DFT results

## Hf<sub>25</sub>Te<sub>52</sub> (P-3, trigonal)
rev-vdW-DF2 results
heat of formation: -0.77 eV atom⁻¹

## TiIrF<sub>5</sub> (P4/m, tetragonal)
r2SCAN+U results
heat of formation: -2.75 eV atom⁻¹

## ZrVZn (Pmma)
r2SCAN results
heat of formation: -0.17 eV atom⁻¹

## W4CrFePtCu (Pbcm)
r2SCAN results
heat of formation: -0.03 eV atom⁻¹

## RbKAuBi (Pnma, orthorhombic)
r2SCAN+rVV10 results
heat of formation: -0.49 eV atom⁻¹

## WSi2O7 (Pa-3)
r2SCAN+rVV10 results
heat of formation: -2.71 eV atom⁻¹

## Mn<sub>4</sub>Ir<sub>2</sub>Pd<sub>4</sub>Si (P4/mmm, tetragonal)
r2SCAN results
heat of formation: -0.40 eV atom⁻¹

## KSr2Be2(BC4O12)(CO3)2 (C2)
r2SCAN results
heat of formation: -2.09 eV atom⁻¹